Simulation summary

At the r2SCAN level, the (110) surface of MgRh3In2 [P4/mmm] (9.0 Å film) shows a mean distance to the nearest neighbour of 2.696 Å, a distance between the film's outermost nuclei of 7.062 Å and a shortest distance between two atoms of 2.651 Å.

At the HSE06 level, the (100) surface of Na2CrO4 [I-42m] (5.5 Å film) shows a mean distance to the nearest neighbour of 1.796 Å, a distance between the film's outermost nuclei of 4.284 Å and a shortest distance between two atoms of 1.621 Å.

At the HSE06 level, the Rb4SeTe(11-20) surface [R-3m] (11.6 Å film) shows a mean distance to the nearest neighbour of 3.458 Å, a distance between the film's outermost nuclei of 8.911 Å and a shortest distance between two atoms of 3.381 Å.

According to HSE06, the (010) surface of Ga3Al2N2P3 [Cm] (3.6 Å film) has a mean distance to the nearest neighbour of 1.961 Å, a distance between the film's outermost nuclei of 2.970 Å and a shortest distance between two atoms of 1.777 Å.

According to r2SCAN, the (100) surface of Y2NBi [P4/nmm] (9.0 Å film) has a mean distance to the nearest neighbour of 2.441 Å, a distance between the film's outermost nuclei of 7.160 Å and a shortest distance between two atoms of 2.142 Å.

According to PBEsol, the Cr2Al3(001) surface [P4132] (6.5 Å film) (remark: doubtful) has a mean distance to the nearest neighbour of 2.484 Å, a distance between the film's outermost nuclei of 5.887 Å and a shortest distance between two atoms of 2.260 Å.

At the r2SCAN level, the ScZrS(100) surface [P4/nmm] (9.0 Å film) shows a mean distance to the nearest neighbour of 2.541 Å, a distance between the film's outermost nuclei of 7.497 Å and a shortest distance between two atoms of 2.463 Å.

According to r2SCAN, the BaCa4Zn(110) surface [P4/mmm] (10.8 Å film) has a mean distance to the nearest neighbour of 3.511 Å, a distance between the film's outermost nuclei of 9.554 Å and a shortest distance between two atoms of 3.069 Å.

At the r2SCAN level, the (11-20) surface of HfCuZn [P-6m2] (8.6 Å film) shows a mean distance to the nearest neighbour of 2.548 Å, a distance between the film's outermost nuclei of 6.803 Å and a shortest distance between two atoms of 2.385 Å.

According to r2SCAN, the (001) facet of K2NiF4-type potassium tetrafluorocobaltate(II) (13.0 Å film) has a mean distance to the nearest neighbour of 2.205 Å, a distance between the film's outermost nuclei of 10.53 Å and a shortest distance between two atoms of 1.998 Å.

At the r2SCAN level, the ScPtNiGa(10-10) surface [P63mc] (14.4 Å film) shows a mean distance to the nearest neighbour of 2.528 Å, a distance between the film's outermost nuclei of 13.05 Å and a shortest distance between two atoms of 2.385 Å.

At the PBEsol level, the Ni5Cu(11-20) surface [P-6m2] (6.1 Å film) shows a mean distance to the nearest neighbour of 2.366 Å, a distance between the film's outermost nuclei of 4.900 Å and a shortest distance between two atoms of 2.336 Å.